{"compound": "MoB", "space_group": "I4_1/amd", "method": "RPBE", "remark": "not checked against measurements", "electron-phonon coupling parameter": 0.397, "λ_tr along the a axis": 0.429, "λ_tr along the c axis": 0.385, "ω_ln (log-averaged phonon frequency) [meV]": 30.4}